Task: estimate the HISS result for H interstitial near the GeO$_{2}$–Ge(110) interface (0.9 Å into the amorphous GeO2 from interface 2, bonded to 1 O at charge +1, bonded to 1 O at charge -1, Fermi level at the VBM of Ge, against H2 molecules) (remark: one site in one model; includes a wider rearrangement of the stack; the H stays a proton, with its electrons on the stack's own atoms; not checked against measurements).
Answer: ΔE$_{f}$, charge state -1 1.18 eV

Q: What does DFT (r2SCAN) give for an O vacancy near the interface of amorphous La2O3 on amorphous SiO2 (2.9 Å into the amorphous La2O3 from interface 2, at a site bonded to 4 La, Fermi level at the VBM of amorphous La2O3, against O2 molecules) (remark: one site in one model; includes a wider rearrangement of the stack; not converged with the cell's size; not checked against measurements)?
A: The ΔE$_{f}$, charge state 0 is 6.29 eV.

Q: What does rev-vdW-DF2 give for CF3 adsorbed on Rh(100) (remark: this method missed its lab check)?
A: The ΔE$_{f}$ (vs. HF(g), CH$_{4}$(g), H$_{2}$(g)) is 2.06 eV.

Task: estimate the RPBE//rev-vdW-DF2 result for Ta(cyclo[CCHCHCHCH]) adsorbed on Si-terminated TaSi2(10-12) precovered with 11.8 Si per nm² (simulation cell of 1.53 nm² in the surface plane) (remark: the same calculation in rev-vdW-DF2 missed its lab check on clean surfaces).
Answer: formation energy, ΔE$_{form}$, using solid Ta, CH$_{4}$ gas and H$_{2}$ gas as references 5.43 eV and change in adsorption energy relative to the clean surface (positive = weaker binding) 0.09 eV

Q: What does hybrid DFT (HSE06) give for interstitial B near the interface of Si4O5N2 on Si(001) (0.5 Å into the amorphous Si4O5N2 from interface 2, bonded to 1 O + 2 Si at charge +1, bonded to 1 N + 1 O + 1 Si at charge -1, Fermi level at the VBM of Si, against α-rhombohedral B) (remark: one site in one model; includes a wider rearrangement of the stack; not checked against measurements)?
A: The ΔE$_{f}$, charge state -1 is 3.55 eV.

Task: estimate the RPBE//rev-vdW-DF2 result for NH$_{2}$ on Si-precovered (10.3 Si/nm²) Ru/Si-terminated CsCl-type RuSi(110) (simulation cell of 0.97 nm² in the surface plane) (remark: the same calculation in rev-vdW-DF2 missed its lab check on clean surfaces).
Answer: energy of formation from NH$_{3}$(g) and H$_{2}$(g) -0.35 eV and change in adsorption energy relative to the clean surface (positive = weaker binding) -0.53 eV

Task: estimate the hybrid DFT (HSE06) result for V_O in amorphous In-Si-O (In:Si = 14:1 at. ratio) (11-site average, 4 In around the O site, Fermi level at the CBM, chemical potential from ½O$_{2}$) (remark: a learned potential made the glass; not checked against measurements; some of its traps are shallow in r2SCAN, and may ionise in a larger cell).
Answer: ΔE$_{f}$ (charge 0) 3.26 eV

Task: estimate the hybrid DFT (HSE06) result for Ga-for-Si substitution near the interface of a-SiO$_{2}$ capping a-InGaZnO$_{4}$ (model 2) (5.7 Å into the amorphous SiO2 from interface 1, at a site bonded to 4 O, Fermi level at the VBM of amorphous InGaZnO4, against α-Ga and Si) (remark: one site in one model; a hybrid's energy for a metal is a doubtful reference; not checked against measurements).
Answer: ΔE$_{f}$, charge state 0 5.91 eV and ΔE$_{f}$, charge state -1 6.22 eV

Task: estimate the HSE06 (relaxed in HSE06) result for O_i in a-Ga-Zn-O (Ga:Zn = 1:2) (site hosting a peroxide anion at net defect charge 0, cation–O distances 1.89 Å (Ga) and 1.98 Å (Zn) for one atom, 1.96 and 1.98 Å (both Zn) for the other, electron chemical potential at the CBM, ½O$_{2}$ reference state) (remark: a learned potential made the glass; not checked against measurements, and a related check on crystals missed; one site in one model; includes a lasting rearrangement of the glass).
Answer: ΔE$_{f}$ (charge -2) -2.30 eV

Task: estimate the HISS result for an As vacancy near the interface of HfO2 on GaAs(110) (3.1 Å into the GaAs from interface 1, the upper (110) face of GaAs against HfO2, at a site bonded to 4 Ga, Fermi level at the VBM of GaAs, against grey As) (remark: one site in one model; the defect moves or rebonds away from this site; not converged with the cell's size; not checked against measurements).
Answer: ΔE$_{f}$, charge state -3 6.16 eV

Q: What does HISS give for an As vacancy near the interface of pseudomorphic In0.5Al0.5As on In0.5Ga0.5As(001) (9.5 Å into the In0.5Ga0.5As from interface 2, at a site bonded to 2 Ga + 2 In, Fermi level at the VBM of In0.5Ga0.5As, against grey As) (remark: one site in one model; the defect moves or rebonds away from this site; not converged with the cell's size; not checked against measurements)?
A: The ΔE$_{f}$, charge state -3 is 6.80 eV.

Q: What does rev-vdW-DF2 give for Ni(C2H4)Cl adsorbed on Ni(111) (remark: this method missed its lab check)?
A: The reaction energy to form it from solid nickel and gaseous CH$_{4}$, HCl and H$_{2}$ is 0.68 eV.

Task: estimate the DFT (r2SCAN) result for amorphous indium gallium zinc oxide (In:Ga:Zn = 4:2:3 in atomic ratio) with interstitial oxygen (site hosting a peroxo group at defect charge 0, one O neighboring Zn at 1.91 Å and In at 2.18 Å, its partner three In at 2.22, 2.28 and 2.31 Å, Fermi level at the bottom of the conduction band, with respect to 1/2 O$_{2}$) (remark: a learned potential made the glass; not checked against measurements, and a related check on crystals missed; a single hole may be bound too weakly; one site in one model; a lower form of another sort isn't counted; the holes would rather be in the valence band).
Answer: ΔE$_{f}$ (charge -1) 0.05 eV

Task: estimate the rev-vdW-DF2 result for atomically adsorbed hydrogen on Ti-covered Al$_{3}$Ti(110) (Al-terminated, initial Ti coverage 17.9 per nm²) (simulation cell of 1.4 nm² in the surface plane) (remark: this method missed its lab check on clean surfaces; the surface itself rearranges; the program warned about an electronic state).
Answer: energy of formation from H$_{2}$(g) -1.21 eV and change in adsorption energy relative to the clean surface (positive = weaker binding) -1.06 eV

Task: estimate the HISS result for nitrogen substituting for oxygen near the interface of amorphous Al$_{2}$O$_{3}$ on amorphous InGa$_{3}$Zn$_{2}$O$_{8}$ (0.2 Å into the amorphous InGa3Zn2O8 from interface 1, at a site bonded to 1 Al + 1 Ga + 1 Zn, Fermi level at the VBM of amorphous InGa3Zn2O8, against N2 molecules and O2 molecules) (remark: one site in one model; includes a wider rearrangement of the stack; not converged with the cell's size; not checked against measurements).
Answer: ΔE$_{f}$, charge state +4 -5.03 eV and ΔE$_{f}$, charge state +2 -0.90 eV

Task: estimate the RPBE//rev-vdW-DF2 result for CH$_{3}$CH$_{2}$CH$_{2}$CH$_{2}$ on Al/Cu-terminated η2-CuAl(001) (axis setting b < c < a) (remark: the same calculation in rev-vdW-DF2 missed its lab check).
Answer: energy of formation from CH$_{4}$(g) and H$_{2}$(g) 2.79 eV

Q: What does r²SCAN+rVV10//rev-vdW-DF2 give for CH$_{2}$C(O)CCO on Ir(211) with 3.7 preadsorbed O atoms per nm² (simulation cell of 1.09 nm² in the surface plane) (remark: the same calculation in rev-vdW-DF2 missed its lab check on clean surfaces)?
A: The ΔE$_{f}$ (vs. CH$_{4}$(g), H$_{2}$O(g), H$_{2}$(g)) is 5.97 eV and the change in adsorption energy relative to the clean surface (positive = weaker binding) is 1.05 eV.

Q: What does DFT (r2SCAN) give for a Si vacancy near the interface of HfO$_{2}$/SiO$_{2}$ on Si (110) (interface 1, upper Si (110) face/SiO$_{2}$, 6.5 Å on the Si side, 4 Si coordination at the site, E$_{F}$ = E$_{V}$ of Si, vs. Si) (remark: one site in one model; not checked against measurements)?
A: The ΔE$_{f}$, charge state -2 is 4.74 eV.

Task: estimate the DFT (r2SCAN) result for an O vacancy in amorphous In-Sb oxide (In:Sb = 5:1) (mean over sites, Fermi level at the conduction band minimum, against ½O2) (remark: a learned potential made the glass; not checked against measurements; some of its traps are shallow in r2SCAN, and may ionise in a larger cell; at some sites another trap is over 1 eV lower).
Answer: ΔE$_{f}$ (charge 0) 3.23 eV

Q: What does HISS give for a near-interfacial H_i defect in the SiO$_{2}$-on-4H-SiC(1$\bar{1}$00) structure (on the amorphous SiO$_{2}$ side of interface 1 at 1.7 Å, 1 O neighbours in the +1 state and 1 O in the -1 state, Fermi level at the valence-band maximum of 4H-SiC, isolated H$_{2}$ molecules as reservoir) (remark: one site in one model; not checked against measurements)?
A: The ΔE$_{f}$, charge state +1 is -1.30 eV.

Q: What does hybrid DFT (HSE06) give for interstitial H in amorphous In-Mg oxide (In:Mg = 5:1) (mean over sites, Fermi level at the conduction band minimum, against ½H2) (remark: a learned potential made the glass; not checked against measurements)?
A: The ΔE$_{f}$ (charge +1) is -1.08 eV and the defect formation energy for q = -1, with only the hydride counted at q = -1 is 1.54 eV.

Task: estimate the RPBE//rev-vdW-DF2 result for Hf(cyclo[CCHCHCHCH])Cp(NH)Cl adsorbed on Hf/N-terminated HfN(100) (remark: the same calculation in rev-vdW-DF2 missed its lab check).
Answer: formation energy w.r.t. Hf(s) + CH$_{4}$(g) + HCl(g) + NH$_{3}$(g) + H$_{2}$(g) 8.20 eV

Q: What does r²SCAN+rVV10//rev-vdW-DF2 give for Ti(CH2) adsorbed on Si/Ti-terminated Ti5Si3(0001) (remark: the same calculation in rev-vdW-DF2 missed its lab check; run without spin, with rev-vdW-DF2's change with spin added; the program warned about an electronic state)?
A: The formation energy, ΔE$_{form}$, using solid Ti, CH$_{4}$ gas and H$_{2}$ gas as references is 0.25 eV.

Q: What does rev-vdW-DF2 give for CH2CCH2O adsorbed on Co(0001) (remark: this method missed its lab check)?
A: The ΔE$_{f}$ (vs. CH$_{4}$(g), H$_{2}$O(g), H$_{2}$(g)) is 3.20 eV.

Task: estimate the r²SCAN+rVV10//rev-vdW-DF2 result for HCOO adsorbed on Ru(0001) precovered with 2.9 CH2CHCH2 per nm² (1.02 nm² cell) (remark: the same calculation in rev-vdW-DF2 missed its lab check on clean surfaces).
Answer: ΔE$_{f}$ (vs. H$_{2}$O(g), CH$_{4}$(g), H$_{2}$(g)) 0.54 eV and change in adsorption energy relative to the clean surface (positive = weaker binding) -0.19 eV

Q: What does HISS give for amorphous indium gallium zinc oxide (In:Ga:Zn = 1:3:2 in atomic ratio) with interstitial fluorine (site where it relaxes to a fluoride ion in the -1 charge state, F coordinated to Ga (2.00 Å) and In (2.24 Å), Fermi level at the CBM, relative to ½F$_{2}$) (remark: a learned potential made the glass; not checked against measurements; one site in one model)?
A: The ΔE$_{f}$ (charge -1) is -4.18 eV.

Q: What does optB88-vdW//rev-vdW-DF2 give for EtCp adsorbed on Ni/Si-terminated NiSi(111) precovered with 1.3 (EtCp) per nm² (1.54 nm² cell) (remark: the same calculation in rev-vdW-DF2 missed its lab check on clean surfaces)?
A: The energy of formation from CH$_{4}$(g) and H$_{2}$(g) is 5.21 eV.

Task: estimate the DFT (r2SCAN) result for an Al-vacancy defect near the interface of pseudomorphically strained Al$_{0.5}$Ga$_{0.5}$N on GaN(0001) (1.6 Å into the Al0.5Ga0.5N from interface 1, the Ga face, (0001), of GaN against Al0.5Ga0.5N, at a site bonded to 4 N, Fermi level at the VBM of GaN, against fcc Al) (remark: one site in one model; not checked against measurements).
Answer: ΔE$_{f}$, charge state 0 9.29 eV, ΔE$_{f}$, charge state -1 10.19 eV, ΔE$_{f}$, charge state -2 11.50 eV and ΔE$_{f}$, charge state -3 13.14 eV

Q: What does optB88-vdW//rev-vdW-DF2 give for CH$_{3}$CH$_{2}$CH on the Mo/Si-terminated (110) surface of tetragonal MoSi$_{2}$ (remark: the same calculation in rev-vdW-DF2 missed its lab check)?
A: The energy of formation from CH$_{4}$(g) and H$_{2}$(g) is 1.61 eV.

Q: What does optB88-vdW//rev-vdW-DF2 give for CoH(PF$_{3}$)$_{2}$ on Co/Si-terminated CoSi$_{2}$(110) (remark: the same calculation in rev-vdW-DF2 missed its lab check)?
A: The reaction energy to form it from solid cobalt and gaseous HF, PH$_{3}$ and H$_{2}$ is -5.67 eV.

Q: What does DFT (r2SCAN) give for C interstitial near the amorphous HfO$_{2}$/amorphous InGaZn$_{4}$O$_{7}$ interface (1.7 Å into the amorphous InGaZn4O7 from interface 2, bonded to 3 O at charge +4, bonded to 2 O + 1 Zn at charge +2, Fermi level at the VBM of amorphous InGaZn4O7, against graphite) (remark: one site in one model; not converged with the cell's size; not checked against measurements)?
A: The ΔE$_{f}$, charge state +4 is -6.03 eV.

Q: What does optB88-vdW//rev-vdW-DF2 give for iPr-amd adsorbed on Al-terminated Ni2Al3(10-11) (iPr-amd: N,N'-diisopropylacetamidinate) (remark: the same calculation in rev-vdW-DF2 missed its lab check)?
A: The ΔE$_{f}$ (vs. CH$_{4}$(g), NH$_{3}$(g), H$_{2}$(g)) is 3.99 eV.